crystal & symmetry & method & remark & result \\
\hline
RbCrS2 & C2/c & PET-OMat-S (machine-learned potential) & doubtful: it relaxed to a cell whose proportions differ from the given one's by over 8% & VRH shear modulus G 8.78 GPa; E$_{Hill}$ 23.06 GPa; frequency of the highest optical mode at Γ in the computed cell 453.6 cm⁻¹; VRH Poisson's ratio 0.313; longitudinal wave speed c$_L$ in a polycrystal 3.250 km s⁻¹; v$_t$ (polycrystal) 1.696 km s⁻¹ \\
Na$_2$Nb$_2$Se$_3$S & P3m1, trigonal & MACE-MPA-0 (machine-learned potential) & - & VRH shear modulus G 43.55 GPa; E$_{Hill}$ 109.2 GPa; stiffness matrix element C11 159.3 GPa; stiffness matrix element C12 60.64 GPa; stiffness matrix element C13 32.35 GPa; stiffness matrix element C33 112.2 GPa \\
InGa$_2$AlAs$_4$ & P$\bar{4}$2m, tetragonal & r2SCAN & - & VRH shear modulus G 40.25 GPa; E$_{Hill}$ 101.0 GPa; stiffness matrix element C11 104.3 GPa; stiffness matrix element C12 50.08 GPa; stiffness matrix element C13 50.42 GPa \\
Ga$_2$Al$_2$As$_3$Sb & P3m1, trigonal & GFN1-xTB (tight binding) & - & VRH shear modulus G 25.37 GPa; E$_{Hill}$ 66.70 GPa; stiffness matrix element C11 95.70 GPa; stiffness matrix element C12 46.45 GPa; stiffness matrix element C13 33.39 GPa; stiffness matrix element C33 122.8 GPa \\
YOs3B2 & P6/mmm & MACE-MPA-0 (machine-learned potential) & - & VRH shear modulus G 85.27 GPa; E$_{Hill}$ 227.5 GPa; stiffness matrix element C11 316.6 GPa; stiffness matrix element C12 207.0 GPa; stiffness matrix element C13 154.9 GPa; stiffness matrix element C33 387.0 GPa \\
InGa$_2$AlP$_4$ & P$\bar{4}$2m, tetragonal & PBEsol & - & VRH shear modulus G 44.32 GPa; E$_{Hill}$ 112.3 GPa; stiffness matrix element C11 119.1 GPa; stiffness matrix element C12 59.53 GPa; stiffness matrix element C13 59.98 GPa \\
CeIrAl$_4$Ge$_2$ & P4/mmm, tetragonal & PET-OMat-S (machine-learned potential) & - & VRH shear modulus G 48.14 GPa; E$_{Hill}$ 123.0 GPa; stiffness matrix element C11 164.1 GPa; stiffness matrix element C12 49.57 GPa; stiffness matrix element C13 67.52 GPa; stiffness matrix element C33 133.0 GPa \\
MgCdSi$_2$As$_4$ & Ama2, orthorhombic & PET-MAD-S 1.6 (machine-learned potential) & - & VRH shear modulus G 26.81 GPa; E$_{Hill}$ 69.62 GPa; frequency of the highest optical mode at Γ in the computed cell 442.9 cm⁻¹; energy relative to the I$\bar{4}$ ordering 92.89 meV per atom; VRH Poisson's ratio 0.299; longitudinal wave speed c$_L$ in a polycrystal 4.704 km s⁻¹ \\